First-principles data

Calculations on Bi4Sb3Te (Pm, no. 6) with r²SCAN+rVV10 yield a spin polarisation of the current, negative for the minority spin of 0.00 %, a root-mean-square Fermi velocity of 8.28 10⁵ m/s, a lowest plasma frequency of any direction of 4.28 eV, a resistivity times mean free path of 17.4 10⁻¹⁶ Ω m², a resistivity times mean free path, along the best axis of 12.6 10⁻¹⁶ Ω m² and a resistivity times mean free path, along the worst axis of 23.8 10⁻¹⁶ Ω m².
Calculations on inverse perovskite Sc3InN with r²SCAN yield a spin polarisation of the current, negative for the minority spin of 0.00 %, a lowest plasma frequency of any direction of 2.96 eV, a highest plasma frequency of any direction of 2.96 eV, a resistivity times mean free path of 19.9 10⁻¹⁶ Ω m², a resistivity times mean free path, along the best axis of 19.9 10⁻¹⁶ Ω m² and a resistivity times mean free path, along the worst axis of 19.9 10⁻¹⁶ Ω m².